First-principles data

crystal & symmetry & theory & remark & ΔE$_{f}$ [eV per atom] \\
\hline
rhombohedral GaScAl$_{2}$N$_{4}$ & R$\bar{3}$m & PBEsol & - & -1.21 \\
tetragonal BaPd$_{2}$As$_{2}$ & P4/mmm & MACE-MPA-0 (machine-learned potential) & doubtful: it relaxed to a cell whose proportions differ from the given one's by over 8% & -0.77 \\